Calculated properties

[r2SCAN] amorphous gallium-zinc oxide (5:1 Ga:Zn), O atom (neighbours Ga at 1.82 Å (which has 4 O), Ga at 1.91 Å (5 O), Ga at 1.95 Å (5 O); 3.56 Å from the defect) at an O vacancy holding one H (charge -1; as H on metal; the missing O was bonded to 3 Ga; nearest metals Ga at 1.8 Å, Ga at 1.8 Å, Ga at 2.5 Å, Ga at 3.4 Å and Ga at 3.7 Å) (remark: not checked against measurements; a learned potential made the glass; metals trap two of the electrons; without the cell's charged background, about 0.2 eV higher per unit of positive charge; with the core hole its sign may differ): O 1s binding energy shift in the initial-state approximation, relative to the O mean in the pristine film = -0.38 eV, change in the atom's initial-state O 1s binding energy on introducing the defect = 1.12 eV